HSE predicts that a C vacancy near the interface of SiO2 on 4H-SiC(11-20) (in 4H-SiC, 5.3 Å from interface 2, site coordinated by 4 Si) (remark: one site in one model; this method missed its lab check) has a fixed-geometry +2 → +1 level above the valence-band edge of 4H-SiC of 2.12 eV, an E_relax after vertical transition (+2 → +1) of 0.57 eV, a fixed-geometry +1 → +2 level above the valence-band edge of 4H-SiC of 0.87 eV, an E_relax after vertical transition (+1 → +2) of 0.67 eV and a total mass-weighted displacement, +2/+1 of 2.2 amu^½ Å.